YZr<sub>4</sub>N<sub>5</sub> (#166)
functional: r2SCAN
net magnetic moment μ: 0.00 μB/atom

Mg<sub>16</sub>HfSn<sub>15</sub>P<sub>32</sub> (#82)
functional: r²SCANh
net magnetic moment μ: 0.00 μB/atom